At the r2SCAN+rVV10 level, C₆H₈K₂O₈ (space group P2₁/c, No. 14) shows a hydrostatic pressure coefficient of the energy gap of 1.5 meV/GPa, a computed band gap volume deformation potential of -0.04 eV, a computed logarithmic volume derivative of the minimum direct bandgap of 0.10 eV and a bulk modulus of 28.0 GPa. At the DFT (r2SCAN) level, NiAu5Zn4 (space group P4/mmm) shows an absorption cross section per particle volume (C_abs/V) for a small sphere immersed in water, 400 to 700 nm of 19 μm²/μm³ and an absorption cross section per particle volume (C_abs/V) for a small sphere immersed in water, 700 to 1350 nm of 2.3 μm²/μm³. According to hybrid DFT (HSE06), sodium yttrium iodide (NaYI₄) (space group P2/m, No. 10) has a computed bandgap energy of 3.24 eV. At the r2SCAN+rVV10 level, scandium indium sulfide (ScInS₃) (space group P2₁/m, No. 11) shows a magnitude of C_Q(In) of 286 MHz and a highest In NQR frequency of 46.6 MHz. At the DFT (r2SCAN) level, the Ca-La-Zn compound Ca₂LaZn₉ (space group R3̄m, No. 166) shows a mean Bader charge on calcium atoms of 1.31 e, a mean Bader charge on lanthanum atoms of 1.37 e and a mean Bader charge on zinc atoms of -0.44 e. According to DFT (r2SCAN), CaLaCuGaO₅ (space group Cm, No. 8) has an n-type DOS effective mass of 2.9 m_e, an effective density of states in the conduction band at 300 K of 1.3e+20 cm^-3, an energy separation to the next conduction band of the same spin of 2.82 eV, a hole eff. mass of 0.65 m_e, a m_h* (DOS) of 1.9 m_e and an effective density of states at the valence band edge at 300 K of 6.5e+19 cm^-3. According to DFT (r2SCAN), the Gd-Pd-Tl compound GdPdTl (space group P6̄2m, No. 189) has a net magnetization of 1.28 T and a spin polarisation at the Fermi level of -12 %. According to DFT (r2SCAN), scandium molybdenum iron boride (Sc₂MoFe₅B₂) (space group P4/mbm, No. 127) has a mean atomic volume of 12.3 A^3/atom. At the r2SCAN+rVV10 level, barium strontium sulfide (Ba₃SrS₄) (space group Cmmm, No. 65) shows an energy spacing of the two uppermost valence bands of 0.00 eV. At the hybrid DFT (HSE06) level, cesium lithium rhodium iodide (Cs₂LiRhI₆) (space group P3̄m1, No. 164) shows a computed bandgap energy of 2.00 eV. According to GW (G0W0@r2SCAN), C₄H₆ClLiO₆ (space group P1̄, No. 2) has a computed bandgap energy of 9.44 eV. At the DFT (r2SCAN) level, lanthanum hafnium phosphide (La₃HfP₄) (space group Cmmm, No. 65) shows an imaginary part of the interband dielectric function at 3 eV of 9.3 and an imaginary part of the interband dielectric function at 5 eV of 9.9.